Task: estimate the r2SCAN+SOC result for an As-for-Sb substitution (next to 2 Sb and 4 Sn) in orthorhombic Sb<sub>3</sub>Sn (space group #25) (1 out of 24) (remark: doubtful: the cells may differ in a second way, such as a distortion that only some of them made, so their differences needn't come from the stated change).
Answer: average DOS within approximately ±0.4 eV of the Fermi level 0.433 states/eV per atom

Q: What does r2SCAN+rVV10 give for Hf substituting for Sc (site 1 of 3) in Sc3MnS6 (space group R3) (1 in 9) (remark: doubtful: the average over energy may be far from the value at the Fermi level itself, and can even change the other way)?
A: The average DOS within approximately ±0.4 eV of the Fermi level is 0.228 states/eV per atom.